{"formula": "NiCo₆Ti₅", "sg": "Immm", "case": "sheared by +2.25% between the [010] and [100] axes", "xc": "DFT (r2SCAN)", "density of states within about 0.4 eV of the Fermi energy [states/eV per atom]": 0.738, "E_strained − E_unstrained [meV per atom]": 1.413, "σ_shear [GPa]": 1.648}